{"compound": "CuIn3P2Se2", "space_group": "P-4m2", "system": "(001) surface", "method": "r²SCAN+rVV10", "ionization potential [eV]": 6.13}
{"compound": "Si2BP", "space_group": "Pna21", "system": "(120) surface", "method": "r²SCAN", "ionization potential [eV]": 5.05}
{"compound": "Lu2 O5 Zr1 (100)", "space_group": "#12", "method": "r²SCAN", "ionization potential [eV]": 5.81}
{"compound": "Ag3 As2 K2 Rb1 (0001)", "space_group": "#166", "method": "r²SCAN+rVV10", "ionization potential [eV]": 2.48}